## AuZn5 (P21/m), (010) surface, 16.0 Å film
r²SCAN results
density of states within about 0.2 eV of the Fermi level: 0.278 states/eV per atom

## RbGaP (C2/m)
r²SCAN results
lattice constant a: 10.64 Å
lattice constant b: 3.986 Å
lattice constant c: 8.365 Å

## Ca4PBr5 (C2/m, monoclinic)
MGGAC results
mean electron effective mass: 0.59 electron masses

## Ca5MgTe4S2 (C2/m, monoclinic)
SevenNet-l3i5 (machine-learned potential) results
volume: 28.6 Å³ per atom

## Fe3Ga (Pm-3n), neutral Ga vacancy, 32-atom cell
vdW-DF2 results
density of states within about 0.4 eV of the Fermi level: 0.952 states/eV per atom
spin polarisation near the Fermi level: -13.82 %
net spin moment of the cell: 51.94 μB
largest spin moment on one atom: 2.261 μB

## CaPtAl(100) surface (P4/nmm, tetragonal), 8.4-Å-thick slab
AM05 results
remark: doubtful: it includes the strain energy of another functional's geometry
surface energy: 1.18 J/m²

## chromium titanium aluminum carbide (P6_3/mmc, hexagonal), B(C), 1 out of 16
r²SCAN results
density of states within about 0.4 eV of the Fermi level: 0.472 states/eV per atom
spin polarisation near the Fermi level: 38.30 %
net spin moment of the cell: 28.52 μB
largest spin moment on one atom: 1.891 μB

## Zr3Ti3SiAs2 (P-62m, hexagonal)
r²SCAN results
density of states within about 0.2 eV of the Fermi level: 0.363 states/eV per atom

## In2PSb (C2)
GGA-PBEsol results
lowest optical phonon at the zone centre (negative if imaginary): 44.09 cm⁻¹

## SnGe2Te6 (C2/c, monoclinic)
r²SCAN results
hole mass (harmonic mean over directions): 0.489 m_e

## Ba2GeTe5 (Cm, monoclinic), neutral Vac(Ge), 32-atom simulation cell
HSE12s results
density of states within about 0.4 eV of the Fermi level: 0.115 states/eV per atom

## MnRhCoGa (F-43m)
GGA-PBEsol results
formation energy: -0.33 eV per atom

## Ir3CuZn4(100) surface (I4/mmm, tetragonal), 10.5-Å-thick slab
r²SCAN results
density of states within about 0.2 eV of the Fermi level: 0.403 states/eV per atom

## MgPd2As (Pnma), neutral Pd-on-Mg antisite, 32-atom cell
r²SCAN results
mean outward shift of the defect site's first shell of neighbours: -0.010 Å
largest shift of a host atom: 0.140 Å

## Ag5InSn (P4/mmm, tetragonal), Ga(Sn), 1 out of 4
optB88-vdW results
remark: doubtful: it includes the strain energy of another functional's geometry
substitution energy: -0.11 eV

## Nb2Te3(100) surface (C2/m, monoclinic), 18.6-Å-thick slab
GGA-PBEsol results
work function: 4.58 eV